DFT results

## reaction Ru(C6H6)(chd)* → Ru(cyclo[CCHCHCHCHCH])(chd)* + H* on Ru(0001) precovered with 1.3 C6H6 per nm², 1.59 nm² cell, chd: 1,3-cyclohexadiene
RPBE//rev-vdW-DF2 results
remark: the barrier may be too high, as the path starts above the reactants' lowest state
reverse barrier referenced to the products adsorbed separately: 1.96 eV

## elementary step CH$_{4}$* → CH$_{3}$* + H* on CH$_{3}$C-covered Ir(111) with 5.8 preadsorbed CH$_{3}$C per nm², cell cross-section 1.03 nm^2
RPBE//rev-vdW-DF2 results
reverse barrier referenced to the products adsorbed separately: 0.70 eV
apparent activation energy relative to the gas-phase reactant: 1.49 eV
transition-state energy relative to that on the clean surface, both referenced to the gas phase: 0.49 eV

## Si$_{2}$H$_{6}$* dissociation to 2 SiH$_{3}$* on Rh(111) pre-covered with 4.0 Cl atoms/nm², cell cross-section 1.01 nm^2
RPBE//rev-vdW-DF2 results
remark: an adsorbed state may be short-lived; the path may rise further; only an estimate, as no saddle converged; further bonds break past the saddle
reverse barrier referenced to the products adsorbed separately: 2.76 eV

## reaction SiH2Cl2* → SiHCl2* + H* on Ni/Si-terminated NiSi(111) precovered with 1.9 acac per nm², 1.54 nm² cell, acac: acetylacetonate
RPBE//rev-vdW-DF2 results
reverse barrier referenced to the products adsorbed separately: 1.16 eV
apparent activation energy relative to the gas-phase reactant: 0.59 eV

## reaction Co(tmeda)Cl* → CoCl* + tmeda* on Co/Si-terminated CoSi(100) precovered with 15.4 Si per nm², 1.56 nm² cell, tmeda: tetramethylethylenediamine
optB88-vdW//rev-vdW-DF2 results
remark: the same calculation in rev-vdW-DF2 missed its lab check on clean surfaces' barriers; the surface itself rearranges; the layer rearranges into a higher form than its reference, and a lower one may exist; an adsorbed state may be short-lived; the saddle has no imaginary mode on a rigid slab; the layer is metastable; a lower path, on which other bonds change too, may exist; DFT didn't follow the whole path; the saddle is mainly another motion than the bond's breaking
reverse barrier referenced to the products adsorbed separately: 1.09 eV

## reaction HCl* → Cl* + H* on Si-terminated tetragonal MoSi2(112) precovered with 4.8 Si per nm², cell cross-section 1.24 nm^2
optB88-vdW//rev-vdW-DF2 results
remark: the same calculation in rev-vdW-DF2 missed its lab check on clean surfaces' barriers; an adsorbed state may be short-lived
reverse barrier referenced to the products adsorbed separately: 1.79 eV

## reaction ScCl* → Sc* + Cl* on Al/Sc-terminated Al3Sc(111) precovered with 12.1 N per nm², cell cross-section 1.16 nm^2
RPBE//rev-vdW-DF2 results
remark: the surface itself rearranges; the layer rearranges into a higher form than its reference, and a lower one may exist; the layer rearranges into a lower form than its reference; the layer has a lower arrangement that the search missed; the barrier may be too high, as the path starts above the reactants' lowest state; may include a further rebuilding of the surface
reverse barrier referenced to the products adsorbed separately: 1.10 eV

## cleavage of HF* to F* + H* on Mo(110) with a preadsorbed O adlayer of areal density 10.7 nm⁻², cell cross-section 1.12 nm^2
r2SCAN+rVV10//rev-vdW-DF2 results
remark: the same calculation in rev-vdW-DF2 missed its lab check on clean surfaces' barriers; the layer rearranges into a lower form than its reference; the layer has a lower arrangement that the search missed
reverse barrier referenced to the products adsorbed separately: 2.12 eV

## the reaction N2* → 2 N* on Si-terminated CoSi2(111) precovered with 16.1 Si per nm², 1.12 nm² cell
RPBE//rev-vdW-DF2 results
remark: the surface itself rearranges; the products may have a lower form, or attract
reverse barrier referenced to the products adsorbed separately: 1.04 eV

## the reaction CuCl* → Cu* + Cl* on Al-terminated θ-CuAl2(001) precovered with 6.8 CH3 per nm², 1.46 nm² cell
RPBE//rev-vdW-DF2 results
remark: the surface itself rearranges; the layer rearranges into a higher form than its reference, and a lower one may exist; an adsorbed atom has sunk below the surface; the saddle has no imaginary mode on a rigid slab
reverse barrier referenced to the products adsorbed separately: 0.89 eV

## the reaction SiCl2* → SiCl* + Cl* on Si-terminated C54-TiSi2(111) precovered with 17.6 Si per nm², 1.36 nm² cell
optB88-vdW//rev-vdW-DF2 results
remark: the same calculation in rev-vdW-DF2 missed its lab check on clean surfaces' barriers; the surface itself rearranges; the layer rearranges into a lower form than its reference; an adsorbed state may be short-lived; the layer has a lower arrangement that the search missed; the search may have missed a lower arrangement of the layer
reverse barrier referenced to the products adsorbed separately: 0.93 eV

## the reaction Ni(Cp)* → Ni* + (Cp)* on Al/Ni-terminated NiAl(110) precovered with 12.8 Al per nm², 0.94 nm² cell
r2SCAN+rVV10//rev-vdW-DF2 results
remark: the same calculation in rev-vdW-DF2 missed its lab check on clean surfaces' barriers; the surface itself rearranges; the barrier may be too high, as the path starts above the reactants' lowest state; the saddle is mainly another motion than the bond's breaking
reverse barrier referenced to the products adsorbed separately: 1.28 eV